Calculated properties

NbSnS2Se2 (C2/m) was studied in rev-vdW-DF2, where its formation energy per atom equals -0.66 eV/atom.

Within PET-OMAD-S (machine-learned potential), Ca2ZrSnS6 (P21/c) is found to have a formation energy per atom of -1.44 eV/atom.

Sc3RhAl3Sn2 (P-62m) was studied in r2SCAN meta-GGA, where its formation energy per atom equals -0.78 eV/atom.

Within DFT-LDA, In2AlGa5Sb2As6 (Fmm2) (remark: doubtful: it includes the strain energy of another functional's geometry) is found to have a formation energy per atom of -0.24 eV/atom.

Within r²SCAN+rVV10, Y2AuSi2 (P4/mbm) (remark: doubtful: it includes the strain energy of another functional's geometry) is found to have a formation energy per atom of -0.88 eV/atom.

Within DFT (PBEsol), BiInO3 (Pnma) is found to have a formation energy per atom of -1.42 eV/atom.

Mn10FeOs (P1) was studied in OFR2 (remark: doubtful: it includes the strain energy of another functional's geometry), where its formation energy per atom equals 0.07 eV/atom.

Within r²SCAN+rVV10, Na3CrO4 (I-42m) (remark: doubtful: it includes the strain energy of another functional's geometry) is found to have a formation energy per atom of -1.99 eV/atom.